NaHgSb [P6_3mc, No. 186] by DFT-r2SCAN → calculated band gap 0.00 eV